DFT results

ScTiCu4Zn2 (P4/mmm, tetragonal) was studied in DFT-r2SCAN, where its average Bader charge of Sc equals 1.54 e, its average Bader charge of Ti equals 1.37 e, its average Bader charge of Cu equals -0.66 e and its average Bader charge of Zn equals -0.14 e.
NbMo (Pm-3m, cubic) was studied in DFT-r2SCAN, where its average Bader charge of Nb equals 0.57 e and its average Bader charge of Mo equals -0.57 e.
Within DFT-r2SCAN, Ba2Cu6P3 (P-62m) is found to have an average Bader charge of Ba of 1.36 e, an average Bader charge of Cu of 0.08 e and an average Bader charge of P of -1.08 e.
Within r2SCAN+rVV10, C18H10Cl6N4 (C2/c, monoclinic) is found to have an average Bader charge of C of 0.29 e, an average Bader charge of H of 0.12 e, an average Bader charge of N of -1.27 e and an average Bader charge of Cl of -0.21 e.
Within r2SCAN+rVV10, C13H19N3O5 (P21) is found to have an average Bader charge of C of 0.35 e, an average Bader charge of H of 0.30 e, an average Bader charge of O of -1.27 e and an average Bader charge of N of -1.29 e.
Within DFT-r2SCAN, TaNi6Al (P63/mmc) is found to have an average Bader charge of Ta of 1.32 e, an average Bader charge of Ni of -0.56 e and an average Bader charge of Al of 2.06 e.
Within r2SCAN+rVV10, Ca2I3Cl (C2/m, monoclinic) is found to have an average Bader charge of Ca of 1.54 e, an average Bader charge of I of -0.75 e and an average Bader charge of Cl of -0.82 e.
V3CrRu4 (Pmmm, orthorhombic) was studied in DFT-r2SCAN, where its average Bader charge of V equals 1.14 e, its average Bader charge of Cr equals 0.78 e and its average Bader charge of Ru equals -1.05 e.
Within r2SCAN+U, CoTiRuO6 (P-31c, trigonal) is found to have an average Bader charge of Co of 1.57 e, an average Bader charge of Ti of 2.36 e, an average Bader charge of Ru of 2.17 e and an average Bader charge of O of -1.02 e.
Within r2SCAN+rVV10, La6As2P3Te (C2/m, monoclinic) is found to have an average Bader charge of La of 1.67 e, an average Bader charge of As of -1.70 e, an average Bader charge of P of -1.77 e and an average Bader charge of Te of -1.29 e.
Ba6Bi2SbP (P21/c, monoclinic) was studied in r2SCAN+rVV10, where its average Bader charge of Ba equals 1.27 e, its average Bader charge of Bi equals -1.88 e, its average Bader charge of Sb equals -1.90 e and its average Bader charge of P equals -1.95 e.
Within r2SCAN+rVV10, C10H8Br2N2Zn (C2/c, monoclinic) is found to have an average Bader charge of N of -1.36 e, an average Bader charge of H of 0.11 e, an average Bader charge of Zn of 1.10 e, an average Bader charge of C of 0.20 e and an average Bader charge of Br of -0.62 e.
Ca2MgFeO6 (C2/m, monoclinic) was studied in r2SCAN+U, where its average Bader charge of Ca equals 1.62 e, its average Bader charge of Mg equals 1.76 e, its average Bader charge of Fe equals 2.03 e and its average Bader charge of O equals -1.17 e.
Within r2SCAN+rVV10, Ba6Sb2AsTe (P21/c, monoclinic) is found to have an average Bader charge of Ba of 1.23 e, an average Bader charge of Sb of -1.97 e, an average Bader charge of As of -1.92 e and an average Bader charge of Te of -1.54 e.
AuVTe4 (P2/m) was studied in r2SCAN+rVV10, where its average Bader charge of Au equals -0.27 e, its average Bader charge of V equals 1.15 e and its average Bader charge of Te equals -0.22 e.
Within DFT-r2SCAN, Pd8AlSe2 (C2/m, monoclinic) is found to have an average Bader charge of Pd of -0.21 e, an average Bader charge of Al of 1.97 e and an average Bader charge of Se of -0.14 e.
Within r2SCAN+rVV10, La4CuTe3 (P2/c, monoclinic) is found to have an average Bader charge of La of 1.46 e, an average Bader charge of Cu of -1.65 e and an average Bader charge of Te of -1.40 e.
Within r2SCAN+rVV10, C32H32N2O2 (P-1, triclinic) is found to have an average Bader charge of C of 0.12 e, an average Bader charge of H of 0.04 e, an average Bader charge of O of -1.16 e and an average Bader charge of N of -1.30 e.
C12H14MgN4O10 (P-1, triclinic) was studied in r2SCAN+rVV10, where its average Bader charge of Mg equals 1.78 e, its average Bader charge of C equals 0.94 e, its average Bader charge of O equals -1.30 e, its average Bader charge of N equals -1.36 e and its average Bader charge of H equals 0.38 e.
Na2PuS3 (C2/m, monoclinic) was studied in DFT-r2SCAN, where its average Bader charge of Na equals 0.87 e, its average Bader charge of Pu equals 1.98 e and its average Bader charge of S equals -1.24 e.
Within r2SCAN+rVV10, Sn7SBr12 (R-3) is found to have an average Bader charge of Sn of 1.16 e, an average Bader charge of S of -1.07 e and an average Bader charge of Br of -0.59 e.
Nb2PtGa (P4/mmm) was studied in DFT-r2SCAN, where its average Bader charge of Nb equals 0.85 e, its average Bader charge of Pt equals -1.57 e and its average Bader charge of Ga equals -0.13 e.
BaMgAu2Sn (I-4m2) was studied in DFT-r2SCAN, where its average Bader charge of Ba equals 1.32 e, its average Bader charge of Mg equals 1.49 e, its average Bader charge of Au equals -1.41 e and its average Bader charge of Sn equals 0.00 e.
Within DFT-r2SCAN, Ba2CrO5 (C2/m) is found to have an average Bader charge of Ba of 1.58 e, an average Bader charge of Cr of 2.17 e and an average Bader charge of O of -1.07 e.
Within DFT-r2SCAN, HfZrCo4B4 (P4/mmm, tetragonal) is found to have an average Bader charge of Hf of 1.88 e, an average Bader charge of Zr of 1.82 e, an average Bader charge of Co of -0.26 e and an average Bader charge of B of -0.67 e.
Within DFT-r2SCAN, Sr2Pd2Ge (Fdd2) is found to have an average Bader charge of Sr of 1.33 e, an average Bader charge of Pd of -1.00 e and an average Bader charge of Ge of -0.66 e.
Within r2SCAN+rVV10, C12H12N2O8S (P-1, triclinic) is found to have an average Bader charge of C of 0.47 e, an average Bader charge of H of 0.31 e, an average Bader charge of O of -1.33 e, an average Bader charge of N of -1.38 e and an average Bader charge of S of 4.05 e.
Within DFT-r2SCAN, BaMg6In6 (Immm) is found to have an average Bader charge of Ba of 1.12 e, an average Bader charge of Mg of 1.34 e and an average Bader charge of In of -1.53 e.
Within DFT-r2SCAN, BaAg2Bi2O6 (C2/m, monoclinic) is found to have an average Bader charge of Ag of 0.53 e, an average Bader charge of Ba of 1.61 e, an average Bader charge of Bi of 2.14 e and an average Bader charge of O of -1.16 e.
Within r2SCAN+rVV10, C2H10CdCl4N2 (P21/c, monoclinic) is found to have an average Bader charge of N of -1.14 e, an average Bader charge of H of 0.33 e, an average Bader charge of Cd of 1.22 e, an average Bader charge of C of 0.29 e and an average Bader charge of Cl of -0.70 e.
Cs2KScSb2 (Ibam, orthorhombic) was studied in r2SCAN+rVV10, where its average Bader charge of Cs equals 0.70 e, its average Bader charge of K equals 0.72 e, its average Bader charge of Sc equals 1.56 e and its average Bader charge of Sb equals -1.84 e.
Cs2Cu2USe4 (C2/m, monoclinic) was studied in r2SCAN+rVV10, where its average Bader charge of Cs equals 0.77 e, its average Bader charge of Cu equals 0.37 e, its average Bader charge of U equals 1.93 e and its average Bader charge of Se equals -1.05 e.